First-principles data

When a two-dimensional crystal of WMoTe4 is calculated with DFT (PBE), the electron work function is 4.38 eV.